DFT results

ωB97X-D3(BJ) run on B(CH2)(CH3)2 + CH4 abstraction channel of the gas-phase B(CH3)3 + CH3 reaction finished: reaction entropy change ΔS at 298 K and a pressure of 1 bar = -1.2 J/(mol K), ZPE contribution to the enthalpy of reaction = 7.6 kJ/mol